Simulation summary

C$_6$H$_6$Cl$_2$CuN$_4$ (No. 2) by HSE06 => calculated bandgap 3.16 eV